Calculated properties

At the PBE+D3(BJ) level, monoclinic TaMo₂ReS₄Te₄ in Pm shows a cell volume per atom of 20.4 Å³/atom.
According to DFT-PBEsol, Ti_Mo in trigonal ordered W₀.₅Mo₀.₅N in P3m1 (substitution level 1/9) has a DOS near EF (about ±0.4 eV) of 0.654 states/eV per atom.
At the DFT-r2SCAN level, P_C in hexagonal Si₂CGe in P6₃mc (substitution level 1/8) shows a DOS near EF (about ±0.4 eV) of 0.167 states/eV per atom.
At the r²SCAN+rVV10 level, cubic CsTlSnCl₆ in F4̄3m (remark: doubtful) shows a hole effective mass (harmonic mean over directions) of 1.572 mₑ.
According to DFT-PBE, rutile-type rhodium(IV) oxide has a DOS near EF (about ±0.2 eV) of 0.654 states/eV per atom.
According to PET-OMat-S (machine-learned potential), the (100) surface of orthorhombic PdNiGe in Pmn2₁ (7.8 Å thick film) has a specific surface energy of 1.28 J/m^2.
Experiment gives MgO (Fm-3m) an ionisation energy of 9.1 eV (UPS). According to DFT (LDA), the (110) surface of magnesia (MgO) (9.0 Å thick film) has an ionization potential (IP) of 4.61 eV.
At the DFT (LDA) level, a (001) surface slab of TiAl₂ (~12 Å thick, outermost Al replaced by Ge) shows a work function φ of 4.10 eV.
At the DFT-PBE level, the (100) surface of MoGeSi in I4mm (4.9 Å film) shows a work function φ of 4.75 eV.
According to r²SCAN+D3(BJ), monoclinic ordered InSe₀.₇₅S₀.₂₅ in C2/m has an electron effective mass m* of 0.13 mₑ.
According to DFT-PBE, In substituting for Mo in a sheet of WMoTe4 (1 in 6) has a DOS near EF (about ±0.4 eV) of 0.336 states/eV per atom.
At the WC level, the (11-20) surface of wurtzite AlAs in P63mc (12.0 Å film) (remark: doubtful: it includes the strain energy of another functional's geometry) shows a specific surface energy of 0.76 J/m^2.
According to DFT-r2SCAN, Br_P⁰ in hexagonal RbTiPBr₂ in P6̄m2 (35 atoms per supercell) has a DOS near EF (about ±0.4 eV) of 0.222 states/eV per atom.
According to DFT-PBEsol, V_Ge⁰ (next to 3 Ge and 1 Si) in monoclinic Ge₂Si in C2/m (biaxially strained by +0.5% in the (001) plane ({311} in cubic notation), cell of 36 atoms) has an average outward displacement of the defect's nearest neighbors of -0.251 Å and a max. displacement of host atoms of 0.302 Å.
At the DFT-PBEsol level, the (110) surface of CsCl-type RhIn in Pm-3m (13.5 Å film) shows an average nearest-neighbor distance of 2.716 Å, a vertical distance between the film's topmost and bottommost nuclei of 11.62 Å and a minimum distance between any two atoms of 2.651 Å.
At the HSE06@PBE level, the (112̄0) surface of trigonal BeZn₂S₃ in P3m1 (5.5 Å thick film) shows a theoretical Eg of 3.56 eV.
When HfO2 (phase not stated) is measured, the electron affinity is 2.7 eV. According to PW91, the (100) surface of HfO2 in P42/nmc (10.8 Å film) has an E_vac − E_CBM of 2.31 eV.
According to PBE+D3(BJ), a two-dimensional crystal of monoclinic NiSePS₂ in C2 (1-layer-thick film) has a net magnetization of 0.38 Bohr magnetons per atom.
At the PBE+D3(BJ) level, monoclinic BiSb₃Te₆ in Pm shows a cell length a of 7.456 Å, a b-axis lattice constant of 4.299 Å, a c-axis lattice parameter of 10.31 Å, a density of 6.932 g/cm³, an average nearest-neighbor distance of 3.030 Å and an angle between the a and c axes of the conventional cell of 103.9 °.
At the DFT-PBEsol level, Sb_Se (site 1 of 4) in trigonal Cd₃Se₂Te in P3m1 (dopant: Sb, 25%) shows a cell length a of 4.385 Å, a c-axis lattice parameter of 22.30 Å, an average distance from the impurity site to the 4 nearest atoms of 2.814 Å and a per-atom volume change ΔV/V0 of 2.524 %.
According to MACE-MPA-0 (machine-learned potential), monoclinic W₂Mo₅ in C2/m has a bulk elastic modulus of 327 GPa.
At the DFT-PBEsol level, monoclinic ordered In₁.₅Al₀.₅O₃ in Cm shows an electron effective mass m* of 0.19 mₑ.
At the DFT (LDA) level, rhombohedral ScGaAl₂O₆ in R3 shows a ΔHf of -3.20 eV atom⁻¹.
According to MACE-MPA-0 (machine-learned potential), a neutral Si vacancy (next to 9 Si, 2 Ti and 3 Zr) in ZrTiSi4 in F222 (36-atom cell, from the pure elements) has an E_f of 1.85 eV.
At the B3LYP level, orthorhombic Mg₄S₂SeTe in Cmmm shows a theoretical largest spacing between adjacent energy levels near the Fermi level of 2.247 eV and a theoretical energy of the lowest unoccupied state relative to the highest occupied state of 2.247 eV.
In experiments on HfTiO4 (orthorhombic, Pbcn), the optical gap is 3.42 eV (film, as deposited, indirect allowed transition, XPS Hf:Ti 0.48:0.52, optical absorption). At the DFT-PBE level, the (001) surface of HfTiO4 in P2/c (5.1 Å film) shows a theoretical Eg of 2.84 eV.
According to PBE0, SiGe5N8 in Pm has a theoretical largest spacing between adjacent energy levels near the Fermi level of 4.848 eV and a theoretical energy of the lowest unoccupied state relative to the highest occupied state of 4.848 eV.
At the DFT-PBE level, the (100) surface of monoclinic RuCoSi₂ in P2₁ (13.7 Å thick film) shows a net magnetization of 0.08 Bohr magnetons per atom.
At the vdW-DF-C09 level, V_Nb⁰ in hexagonal NbWS₄ in P6̄m2 (24 atoms per supercell) shows a DOS near EF (about ±0.4 eV) of 0.261 states/eV per atom.
According to PW91, the (110) surface of zinc blende Si₀.₅Ge₀.₅ in F4̄3m (9.8 Å film with H-terminated surfaces) (remark: doubtful: it includes the strain energy of another functional's geometry) has a surface energy γ relative to the bulk crystal and gas-phase H₂ of 0.206 J/m^2.
At the HSEsol level, the (0001) surface of hexagonal Li₂MgPb in P6₃/mmc (4.3 Å thick film) shows an E_vac − E_CBM of 2.33 eV.
At the revTPSS level, the (100) surface of orthorhombic FeTeS in Pmn2₁ (9.0 Å thick film) (remark: doubtful: it includes the strain energy of another functional's geometry) shows a specific surface energy of 1.20 J/m^2.